{"formula": "Sc2Pt5Al", "sg": "#55", "xc": "DFT-r2SCAN", "density of electronic states at εF [per eV per atom]": 0.58}
{"formula": "MgPd5Al6", "sg": "#65", "xc": "DFT-r2SCAN", "density of electronic states at εF [per eV per atom]": 0.26}
{"formula": "Pd8PtBi2", "sg": "#71", "xc": "DFT-r2SCAN", "density of electronic states at εF [per eV per atom]": 0.67}
{"formula": "La2NS", "sg": "#166", "xc": "DFT-r2SCAN", "density of electronic states at εF [per eV per atom]": 0.40}
{"formula": "Ti6AlAs2", "sg": "P-62m", "xc": "DFT-r2SCAN", "density of electronic states at εF [per eV per atom]": 0.36}
{"formula": "Mo2MnB2", "sg": "#127", "xc": "DFT-r2SCAN", "density of electronic states at εF [per eV per atom]": 0.33}
{"formula": "La6Ir3In", "sg": "#11", "xc": "DFT-r2SCAN", "density of electronic states at εF [per eV per atom]": 0.62}
{"formula": "Ca2Ag5Zn2", "sg": "#123", "xc": "DFT-r2SCAN", "density of electronic states at εF [per eV per atom]": 0.36}